* alpha-cristobalite SiO2 (101) surface carrying 4.9 × 10¹⁴ single silanols/cm², band of the bend of OH bonded to Si (mixed with the bend of CH bonded to two C and Ru; the 2nd highest in wavenumber of 3 such; one mode per cell) at the reacting site before the step O-Ru(C5H5)(CO)2* + H2O → O-Ru(OH)(CO)2* + CpH (earlier: RuCpEt(CO)2 binds at O-H and loses Et as C2H6), slab model with a cell area of 1.6 nm²: PBEsol (remark: such values missed their lab check in r2SCAN+rVV10) harmonic frequency 1030 cm⁻¹
* a-InGaZnO4 (6.9 OH/nm²), band of the O-H stretch of OH bonded to two Zn (one mode per cell) at the reacting site before the step O-H* + AlMe3 → O-AlMe2* + CH4, slab model with a cell area of 1.2 nm²: rev-vdW-DF2 (remark: such values missed their lab check in r2SCAN+rVV10; one small patch, and a learned potential made the glass) harmonic frequency 3507 cm⁻¹
* saturated GaN(10-10) with one Ga–NH2 bond per topmost Ga and one N–H bond per topmost N, band of the wag of NH2 bonded to Ga (mixed with the rock of NH2 bonded to Ga; the higher in wavenumber of 2 such; one mode per cell) at the reacting site after the step N-H* + HfCl4 → N-HfCl3* + HCl, slab model with a cell area of 1.0 nm²: rev-vdW-DF2 (remark: the product may have lower forms) harmonic frequency 741 cm⁻¹
* alpha-Al2O3 in R-3c, Ca on Al's site next to Si on Al's site, charge -2, C1 symmetry, local vibrational mode: the only one, mainly a stretch of O-Si: RPBE at r2SCAN's lattice (remark: its lab check passed, but had no case like this) harmonic vibrational frequency 924 cm⁻¹